First-principles data

Task: estimate the SevenNet-0 (machine-learned potential) result for trigonal Au₂In₆Pb in P3̄m1, trigonal.
Answer: bulk modulus B0 40 GPa

Q: What does GGA-PBEsol give for cubic perovskite CsCdF₃ in Pm3̄m, cubic?
A: The static dielectric constant κ is 9.5.

Task: estimate the r²SCAN result for trigonal Ga₅ScN₆ in P3m1, trigonal (cell parameters taken from Ga₅AlN₆).
Answer: average electronic part of the relative permittivity 5.577, long-wavelength refractive index n∞ averaged over polarisation directions 2.361 and signed birefringence (nε − nω) 0.001

Q: What does GGA-PBEsol give for WAs in I41md?
A: The formation energy from the elements is 0.11 eV per atom.

Task: estimate the PBE0 result for monoclinic Li₂Cu₂TeO₆ in C2/m, monoclinic.
Answer: calculated VBM–CBM gap 4.71 eV

Task: estimate the GGA-PBEsol result for Hg6SeS2Te3 in P31m (-2.25% biaxial strain in the (10-10) plane, other dimensions held).
Answer: average in-plane stress (tensile positive) -2.563 GPa

Q: What does GGA-PBE give for rhombohedral MoCo₃GeSi₃ in R3, rhombohedral?
A: The atomic volume is 12.4 A^3/atom.

In experiments on unstrained BaTiO3 (Pm-3m), the band gap is 3.41 eV (thermal gap from high-temperature equilibrium conductivity (above 600 C), conductivity minimum vs PO2).
Q: What does GGA-PBEsol give for cubic BaTiO₃ in Pm3̄m, cubic ((110) biaxial strain, ε = +0.75%)?
A: The calculated VBM–CBM gap is 1.67 eV.

Task: estimate the r²SCAN result for Ni4SiGe3 in Pm (-0.8% biaxial strain in the (100) plane).
Answer: N(E) within ~0.2 eV of EF 0.255 states/eV per atom, total energy per atom referenced to zero strain 1.284 meV atom⁻¹ and average in-plane stress (tensile positive) -1.974 GPa

Task: estimate the rev-vdW-DF2 result for trigonal TiMoS₃Se in P3m1, trigonal.
Answer: lattice parameter a 3.274 Å, unit cell dimension c 24.59 Å, calculated density 4.642 g cm⁻³ and average nearest-neighbor distance 2.441 Å

Task: estimate the GGA-PBEsol result for hexagonal TiB₂.
Answer: lowest zone-centre optic mode frequency (negative when imaginary) 525.7 cm⁻¹

Q: What does r2SCAN+rVV10 give for orthorhombic WTiMo₂Te₈ in Pmm2, orthorhombic?
A: The N(E) within ~0.4 eV of EF is 0.386 states/eV per atom.